Calculated properties

4H-Ag [P63/mmc], Zn substituting for Ag (site 2 of 2), 1 in 36 by DFT-LDA (remark: doubtful: it includes the strain energy of another functional's geometry) => substitution energy -0.29 eV
(100) Sn4Rh3 surface [C2/m], film 18.8 angstroms in thickness by r2SCAN meta-GGA => mean distance to the nearest neighbour 2.645 Å, distance between the film's outermost nuclei 17.61 Å, shortest distance between two atoms 2.582 Å